DFT results

molybdenum nitride (MoN) (space group P6$_{3}$/mmc), C at the N position, site fraction 1/16 / DFT (r2SCAN) / density of states N(E) averaged over approximately E$_{F}$ ± 0.4 eV 0.385 states/eV per atom
rutile GeO$_{2}$ (space group P4$_{2}$/mnm) / revPBE+D3 (remark: doubtful: it includes the strain energy of another functional's geometry) / formation enthalpy -1.42 eV per atom [experimental value: formation enthalpy = -580 kJ/mol (tetragonal, 298 K)]
titanium tungsten oxide (TiWO$_{5}$) (space group Pmn2$_{1}$), (100) surface plane, 5.7 Å thick film / DFT (PBE) / electron affinity 5.17 eV
In3Al2P5 (space group Imm2), neutral Cu interstitial, 30-atom cell, from the pure elements / DFT (PBE) (remark: doubtful: it includes the strain energy of another functional's geometry) / energy of formation 2.23 eV
FeB-type TiSi (space group Pnma), (001) surface, 7.4 Å film / rev-vdW-DF2 (remark: doubtful: it includes the strain energy of another functional's geometry) / surface formation energy 2.70 J/m²
α-quartz SiO$_{2}$ (space group P3$_{2}$21) / DFT (PBE) (remark: doubtful: it includes the strain energy of another functional's geometry) / formation enthalpy -2.68 eV per atom [experimental value: formation enthalpy = -910.7 kJ/mol, or -3.1463 eV/atom (c II, 298.15 K, crystalline form stable below 848 K)]
CoSbO$_{4}$ (space group Imma), (110) surface plane, 8.4 Å thick film / vdW-DF / surface formation energy 0.94 J/m²
SnGeSiN4 (space group P21/m), (010) surface, 7.9 Å film / PET-OMat-S (machine-learned potential) / surface formation energy 1.71 J/m²